[DFT (r2SCAN)] MgScInSi (space group Pmmm, No. 47): DOS within ~0.2 eV of EF = 0.448 states/eV per atom, average band velocity magnitude at EF = 6.247 10⁵ m/s, intraband plasma frequency ωp (isotropic average) = 5.915 eV, orientationally averaged ρλ figure of merit = 11.14 10⁻¹⁶ Ω m²
[r2SCAN+D3(BJ)] GeSnS₃Te (space group P3m1, No. 156), -1% biaxial strain parallel to (0001): DOS within ~0.2 eV of EF = 0.294 states/eV per atom, E(ε) − E(0) = 2.052 meV/atom, average in-plane stress (tensile positive) = -1.449 GPa
[DFT-PBEsol] AgGaSe₂ (space group Pmn2₁, No. 31): DOS within ~0.2 eV of EF = 0.065 states/eV per atom, E − E(I4̄2d) = 75.53 meV/atom
[rVV10] 1T-PdSe₂ (space group P3̄m1, No. 164), P = 4 GPa: DOS within ~0.2 eV of EF = 0.433 states/eV per atom, average band velocity magnitude at EF = 5.701 10⁵ m/s
[hybrid DFT (HSE06)] MoTaSnSe6 (space group P3m1): DOS within ~0.2 eV of EF = 0.268 states/eV per atom
[DFT (r2SCAN)] SrCaRh₂Zn (space group Imm2, No. 44): DOS within ~0.2 eV of EF = 0.466 states/eV per atom
[MGGAC] YFe₂Si₂ (space group I4/mmm, No. 139): DOS within ~0.2 eV of EF = 0.861 states/eV per atom
[HSEsol] TiAu₄Al₃ (space group P4/mmm, No. 123): DOS within ~0.2 eV of EF = 0.228 states/eV per atom
[hybrid DFT (HSE06)] Ga₃NPSb (space group P3m1, No. 156), applied [0001]–[112̄0] shear of +2.25%: DOS within ~0.2 eV of EF = 0.079 states/eV per atom, E(ε) − E(0) = 1.160 meV/atom, shear component of the stress tensor = 0.835 GPa
[LDA+SOC] VMoP₂ (space group Imm2, No. 44): DOS within ~0.2 eV of EF = 0.549 states/eV per atom, average band velocity magnitude at EF = 3.572 10⁵ m/s
[DFT-PBEsol] Ru₂Ga₃ (space group I4/mmm, No. 139), fixed Ru₂Al₃ cell: DOS within ~0.2 eV of EF = 0.455 states/eV per atom, intraband plasma frequency ωp (isotropic average) = 4.524 eV, in-plane Drude plasma frequency = 4.864 eV, unscreened plasma frequency along c = 3.750 eV, orientationally averaged ρλ figure of merit = 13.29 10⁻¹⁶ Ω m², product of resistivity and electron mean free path in the ab plane = 11.72 10⁻¹⁶ Ω m²
[hybrid DFT (HSE06)] Sc₄As₃Se (space group Cmmm, No. 65): DOS within ~0.2 eV of EF = 0.198 states/eV per atom